{"compound": "fcc Co", "system": "uudd state", "method": "DFT (PBEsol)", "remark": "doubtful", "total energy relative to the calculation initialised with parallel magnetic moments [meV per Co atom]": 152.1}
{"compound": "Al₄Ir₃Co₂", "space_group": "Pmmm, #47", "system": "up-up-down spin configuration", "method": "DFT-LDA", "remark": "doubtful", "total energy relative to the calculation initialised with parallel magnetic moments [meV per Co atom]": 39.57}